Calculated properties

| crystal | case | functional | remark | result |
|---|---|---|---|---|
| an isolated pair of neutral S and Ga atoms | lowest electronic state found, classical scattering by the repulsive part of the potential, by centre-of-mass energy | scalar-relativistic Hartree-Fock | not checked against measurements | cross section for momentum transfer at an energy of 100 eV 3.26 Å²; cross section for momentum transfer at an energy of 300 eV 1.89 Å²; cross section for momentum transfer at an energy of 1000 eV 0.983 Å²; cross section for momentum transfer at an energy of 3000 eV 0.464 Å² |
| gas-phase dissociation MoMeF2 → MoF2 + CH3 | - | ωB97M-V//ωB97X-D3(BJ) | not checked against measurements | dissociation energy at 0 K 2.64 eV |
| cubic diamond (C) | beryllium hopping between interstitial positions, path: the lowest for long-range travel, charge +2 | r2SCAN meta-GGA | this method missed its lab check | lowest principal value of the migration dipole tensor, P_saddle − ⟨P_ground⟩ with the ground state averaged over its orientations (positive when it dilates the lattice) -4.3 eV; middle eigenvalue of ΔP = P_saddle − ⟨P_ground state⟩, with ⟨ ⟩ the average over orientations (positive for lattice expansion) 7.7 eV; ΔP_max, largest principal elastic dipole of the transition state after subtracting the orientation-averaged ground-state dipole (positive for dilatation of the crystal) 7.7 eV |
| bimolecular gas-phase addition step NH3 + VOCl3 → V(NH2)(OH)Cl3 | - | PW6B95-D3(BJ)//ωB97X-D3(BJ) | not checked against measurements | activation enthalpy at 298 K relative to the separated reactants on the singlet surface 163.7 kJ mol⁻¹ |
| Sn-alloyed BaTiO3 perovskite with 4 Sn on the Ti sublattice per 8 formula units | monoclinic Cc, single special quasirandom structure at zero stress, pseudocubic axes a ≤ b ≤ c | PBEsol on r2SCAN+rVV10 geometries | not checked against measurements | mean Z*aa(Sn) 4.77 e; average Born effective charge of Sn along the b axis 4.80 e; site-averaged BEC of Sn along c 4.80 e; mean Z*aa(O) -2.70 e; average Born effective charge of O along the b axis -2.68 e; site-averaged BEC of O along c -2.68 e |
| N(CH3)2/Mo(321) adsorption system | - | RPBE//rev-vdW-DF2 | the same calculation in rev-vdW-DF2 missed its lab check | formation energy relative to CH4(g), NH3(g) and H2(g) 1.08 eV |
| Ti(N(CH3)2)3Cp adsorbed on N/Ti-terminated TiN(100) | - | rev-vdW-DF2 | - | adsorption-induced change in zero-point energy 0.02 eV; total net Bader charge summed over the adsorbate atoms -0.09 e; work function change upon adsorption at one adsorbate per 1.34 nm² -0.40 eV; top harmonic vibrational frequency of the adsorbed species 3145 cm⁻¹ |
| the gas-phase reaction SiH3OCH(CH3)2 → CH3CHCH2 + SiH3OH | - | CCSD(T)//PBE0-D3(BJ) | not checked against measurements | 298 K enthalpy of reaction 58.0 kJ mol⁻¹ |